Calculated properties

AlTe2 (C2/m) / r²SCAN+rVV10 (remark: elastically unstable) / elastic stiffness C46: 2.3 GPa
Ag3CdCl8 (C2/m) / r²SCAN+rVV10 / electronic DOS at the Fermi energy: 0.35 per eV per atom
La2C2F (C2/c) / r2SCAN / C–C nearest-neighbor distance: 1.36 Å / dNN(La–C): 2.45 Å / dNN(La–F): 2.64 Å
Au2Zn7 (P-3m1) / r2SCAN / wavelength of the reflectance dip: 460 nm / reflectance R(λ_dip): 73 %
NaLiGe2Br6 (C2/c) / r²SCAN+rVV10 / computed bandgap energy: 3.38 eV
TlUSeS2 (Pmmn) / r²SCAN+rVV10 shifted to the HSE06 gap / refractive index for 589 nm light polarised parallel to the a-axis: 3.79 / real part of the refractive index for E ∥ b at 589 nm: 3.30 / refractive index along the c axis at 589 nm: 3.69
Ag5GaAl2 (Immm) / r2SCAN / Im ε_inter at ħω = 0.5 eV: 85 / Im ε_inter at ħω = 0.75 eV: 73 / Im ε_inter at ħω = 1 eV: 50 / Im ε_inter at ħω = 1.25 eV: 35 / Im ε_inter at ħω = 1.5 eV: 29 / Im ε_inter at ħω = 2 eV: 19
Ba3Sr2Ca7 (P2/m) / r2SCAN / net magnetic moment μ: 0.08 Bohr magnetons per atom